InPd₅Ge [P4/mmm, tetragonal] by DFT-r2SCAN → formation energy -0.52 eV/atom
C₂HN₃ [Cc, monoclinic] by DFT-r2SCAN → formation energy 0.32 eV/atom
thallium indium disulfide-II by r²SCAN+rVV10 → formation energy -0.71 eV/atom
ordered K₀.₂₅Na₀.₇₅Cl [Pm3̄m, cubic] by DFT-r2SCAN → formation energy -2.08 eV/atom
AuSbS₂ [P2₁, monoclinic] by r²SCAN+rVV10 → formation energy -0.15 eV/atom
YPd4In3 [Im-3m] by DFT-r2SCAN → formation energy -0.66 eV/atom
ScPd2Ga [Fm-3m] by r²SCAN+rVV10 → formation energy -0.89 eV/atom
Sb2O3 [P-3c1] by r²SCAN+rVV10 → formation energy -1.31 eV/atom; vs lab value: Sb4O6 (solid II): formation enthalpy -1440.6 kJ/mol, or -1.4931 eV/atom (298 K)
Sn₂SrAs₂ [R3̄m, rhombohedral] by vdW-DF-cx → formation energy -0.58 eV/atom
Zn₄MgCa [F4̄3m, cubic] by DFT-r2SCAN → formation energy -0.21 eV/atom
Cd₂SrO₃ [R3m, rhombohedral] by DFT-r2SCAN → formation energy -1.74 eV/atom
C15 Zn₂Hf by DFT-r2SCAN → formation energy -0.29 eV/atom
N2BrCl [Pmma] by r²SCAN+D4 → formation energy -0.06 eV/atom
PdK₂Se₂ [Cmc2₁, orthorhombic] by DFT-r2SCAN → formation energy -1.04 eV/atom
rock-salt titanium nitride [Fm3̄m, cubic] by DFT-r2SCAN → formation energy -1.94 eV/atom; vs lab value: formation enthalpy -338.1 kJ/mol, or -1.752 eV/atom (cubic, 298 K)
Au₃RbTe₂ [P3̄m1, trigonal] by r²SCAN+rVV10 → formation energy -0.34 eV/atom
NaSi2P3 [Cc] by r²SCAN+rVV10 → formation energy -0.27 eV/atom
NiCo₃Zr₂ [R3̄m, rhombohedral] by DFT-r2SCAN → formation energy -0.26 eV/atom
Bi₃Ba₄NaO₁₂ [Im3̄m, cubic] by DFT-r2SCAN → formation energy -1.99 eV/atom
Ru₃AcSi₂ [P6/mmm, hexagonal] by DFT-r2SCAN → formation energy -0.65 eV/atom
Ca2TiO4 [Pbam], no spin by DFT-r2SCAN → formation energy -3.34 eV/atom
Bi₆O₄S₅ [I4/mmm, tetragonal] by r²SCAN+rVV10 → formation energy -0.89 eV/atom
brannerite-type magnesium metavanadate by r²SCAN+rVV10 → formation energy -2.70 eV/atom; vs lab value: formation enthalpy -2208.3 kJ/mol (298 K)
TlCsO₂ [C2/c, monoclinic] by DFT-r2SCAN → formation energy -1.03 eV/atom